gaseous AuS⁻, singlet, anion of: gold monosulfide
functional: ωB97X-D3(BJ)
R_Au–S: 2.205 angstrom